Simulation summary

ZnS (zinc sulfide) (P6$_3$mc), P = 5 GPa by HSE06 => calculated smallest direct gap 3.679 eV [measured: ZnS (sphalerite, F-43m) at ambient pressure: band gap = 3.6 eV (at Γ)]
ordered K$_{0.5}$Rb$_{0.5}$CaAs$_{0.5}$Sb$_{0.5}$ (P4mm) by r2SCAN => calculated smallest direct gap 1.906 eV
Zn$_2$HfO$_4$ (C2/m) by HSE06 => calculated smallest direct gap 4.582 eV
ScGaAlN3 (P3m1), +1.5% biaxial strain in the (0001) plane, other dimensions held by HSE06 => calculated smallest direct gap 3.371 eV
ordered Sr$_{0.5}$Ca$_{0.5}$S (R-3m), +3% biaxial strain parallel to (10-10) by DD-RSH-CAM => calculated smallest direct gap 4.743 eV
ordered Mg$_{0.2}$Cd$_{0.8}$Se (I-4m2) by LDA => calculated smallest direct gap 0.718 eV
β-tellurium trioxide, +1.6% biaxial strain parallel to (10-10) by HSE03 => calculated smallest direct gap 2.438 eV
ordered Ba$_2$BO$_3$Br$_{0.5}$Cl$_{0.5}$ (P3m1) by optB88-vdW => calculated smallest direct gap 3.248 eV
Rb$_2$PdOSe (Imm2) by r2SCAN => calculated smallest direct gap 1.692 eV
BeGaAlTe$_4$ (I-4), +0.8% biaxial strain parallel to (001) by HSE06 => calculated smallest direct gap 2.434 eV, energy relative to the unstrained cell 0.758 meV/atom, mean in-plane stress, positive in tension 0.518 GPa
AgRhSe$_2$ (R3m) by HSE06 => calculated smallest direct gap 1.128 eV
PbTi$_2$O$_5$ (Pmmn) by GW (G0W0 from HSE06) => calculated smallest direct gap 5.003 eV
ordered GaP$_{0.5}$Sb$_{0.5}$ (Pmc2$_1$) by LDA (remark: doubtful: the gap is so narrow that the bands may be crossed or inverted) => calculated smallest direct gap 0.028 eV
H2P2ZrO6 (P-3m1) by rVV10 => calculated smallest direct gap 4.168 eV
SnCd$_4$Se$_5$ (I-4) by r2SCAN => calculated smallest direct gap 1.738 eV
NaCaCdAs (F-43m) by HSEsol (remark: doubtful: the k-points may have missed a band edge, or a crossing of bands) => calculated smallest direct gap 0.242 eV